Simulation summary

Crystal; Case; Theory; Result
second intermediate in the aqueous cleavage of the Si-N bond of Si(OSiH3)2(NH2)-NHSiH3 (a cluster model of silicon oxynitride) by H3PO4; "3 further explicit waters, etchant at 1 mol/L, associative path; at this point: adduct"; ωB97M-V/SMD//B3LYP-D4; "bond order (Wiberg) of the Si–N linkage to the departing fragment 0.45; intrinsic atomic orbital (IAO) charge on the Si center 1.85 e; leaving N atom charge (IAO) -0.94 e"
sixth transition state in the aqueous cleavage of the Si-N bond of Si(NHSiH3)2F-NHSiH3 (a cluster model of silicon nitride) by HF with HCl; "3 further explicit waters, etchant at 1 mol/L, its parts already together, associative path; at this point: Si-N breaks"; ωB97M-V/SMD//B3LYP-D4; "bond order (Wiberg) of the Si–N linkage to the departing fragment 0.06; intrinsic atomic orbital (IAO) charge on the Si center 1.91 e; leaving N atom charge (IAO) -1.03 e"
the seventh transition state in the aqueous cleavage of the Si-N bond of Si(NH2)2F-NHSiH3 (a cluster model of silicon nitride) by water (helped by HF); "3 further explicit waters, etchant at 1 mol/L, associative path; at this point: Si-N breaks"; ωB97M-V/SMD//B3LYP-D4; "bond order (Wiberg) of the Si–N linkage to the departing fragment 0.10; intrinsic atomic orbital (IAO) charge on the Si center 1.88 e; leaving N atom charge (IAO) -1.00 e"
fourth intermediate in the aqueous cleavage of the Si-N bond of Si(NH2)2(OH)-NHSiH3 (a cluster model of silicon nitride) by water (helped by H2SO4); "3 further explicit waters, etchant at 1 mol/L, its parts already together, associative path; at this point: adduct"; ωB97M-V/SMD//B3LYP-D4; "bond order (Wiberg) of the Si–N linkage to the departing fragment 0.46; intrinsic atomic orbital (IAO) charge on the Si center 1.79 e; leaving N atom charge (IAO) -0.94 e"
the second transition state in the aqueous cleavage of the Si-N bond of Si(NH2)F2-N(SiH3)2 (a cluster model of silicon nitride) by water (helped by H3PO4); "3 further explicit waters, etchant at 1 mol/L, associative path; at this point: H transfer"; ωB97M-V/SMD//B3LYP-D4; "bond order (Wiberg) of the Si–N linkage to the departing fragment 0.76; intrinsic atomic orbital (IAO) charge on the Si center 1.87 e; leaving N atom charge (IAO) -1.31 e"
second TS along the Si-N cleavage path for the reaction of HF with the silicon nitride model cluster Si(NH2)F2-NHSiH3 (solvent: water); "3 further explicit waters, etchant at 1 mol/L, associative path; at this point: Si-O forms"; ωB97M-V/SMD//B3LYP-D4; "bond order (Wiberg) of the Si–N linkage to the departing fragment 0.76; intrinsic atomic orbital (IAO) charge on the Si center 1.95 e; leaving N atom charge (IAO) -1.21 e; Wiberg index of the developing Si···O bond 0.07"
fourth transition state in the aqueous cleavage of the Si-N bond of Si(NH2)3-N(SiH3)2 (a cluster model of silicon nitride) by water (helped by H2SO4); "3 further explicit waters, etchant at 1 mol/L, its parts already together, associative path; at this point: Si-N breaks"; ωB97M-V/SMD//B3LYP-D4; "bond order (Wiberg) of the Si–N linkage to the departing fragment 0.20; intrinsic atomic orbital (IAO) charge on the Si center 1.79 e; leaving N atom charge (IAO) -1.14 e"
fifth transition state in the aqueous cleavage of the Si-N bond of SiH2(NH2)-NHSiH3 (a cluster model of hydrogen-rich nitride or polysilazane) by water (helped by H3PO4); "3 further explicit waters, etchant at 1 mol/L, associative path; at this point: Si-O breaks"; ωB97M-V/SMD//B3LYP-D4; "bond order (Wiberg) of the Si–N linkage to the departing fragment 0.46; intrinsic atomic orbital (IAO) charge on the Si center 1.25 e; leaving N atom charge (IAO) -0.93 e"